## spinel CdCr2Se4 (Fd-3m)
BLYP results
calculated band gap: 0.5 eV
experiment: optical gap 1.32 eV (spinel, 298 K, optical absorption edge)

## BaHgS2 (Pmc21)
r2SCAN0 results
calculated band gap: 2.9 eV

## Na2Ga2GeS6 (Fdd2), at the r²SCAN equilibrium geometry
TASK results
calculated band gap: 3.9 eV
experiment: band gap 3.29 eV (orthorhombic)

## Cs2CdSn3Se8 (P212121), geometry: r2SCAN-rVV10
G0W0 from r2SCAN, plus r2SCAN's shift by spin-orbit coupling results
calculated band gap: 2.4 eV
experiment: band gap 2.16 eV (orthorhombic)

## inverse spinel MgFe2O4 (Imma), using the r2SCAN+U-optimized structure
r2SCANh results
calculated band gap: 2.2 eV

## Hg7InS6Cl5 (P-1), geometry: r2SCAN-rVV10
r2SCAN0 results
calculated band gap: 3.4 eV
experiment: Hg7InS6Cl5 (triclinic): band gap 2.54 eV

## TiS3 (P21/m)
HSE06+D3 results
calculated band gap: 1.1 eV
experiment: band gap 1.3 eV

## NbBr5 (P-1)
DFT-PBEsol results
calculated band gap: 1.6 eV
experiment: NbBr5 (phase not stated): band gap 2.0 eV

## SrMg3SiN4 (I41/a), on the r2SCAN structure
r2SCAN0 results
calculated band gap: 4.8 eV
experiment: optical gap 3.9 eV (tetragonal, UCr4C4-type)

## enargite-type Cu3PS4
BLYP results
calculated band gap: 0.6 eV

## KH3Se2O6 (Pbcn)
r2SCANh results
calculated band gap: 6.1 eV
experiment: optical gap 4.88 eV (single crystal, 293 K, optical absorption edge)

## Rb4Ge(P2S6)2 (C2/c), geometry: r2SCAN-rVV10
HLE17 results
calculated band gap: 2.3 eV
experiment: Rb4Ge(P2S6)2 (monoclinic): band gap 3.0 eV

## rhombohedral PrAlO3
revPBE results
remark: 4f levels left out
calculated band gap: 4.2 eV

## chalcopyrite ZnGeAs2
PBE0 results
calculated band gap: 1.6 eV
experiment: band gap 1.15 eV

## KSbSe2 (P-1), geometry: r2SCAN-rVV10
evGW0 results
calculated band gap: 2.6 eV

## α-MnMoO4
HSEsol results
calculated band gap: 3.5 eV